Simulation summary

HSE06 hybrid DFT run on intermetallic Co₂CuAgAl₄ in C222 finished: average DOS within approximately ±0.4 eV of the Fermi level = 0.110 states/eV per atom, Γ-point frequency of the computational cell's topmost phonon branch = 486.9 1/cm, mixing enthalpy with respect to Cmme CoCuAl₂ and Cmme CoAgAl₂ = 9.390 meV/atom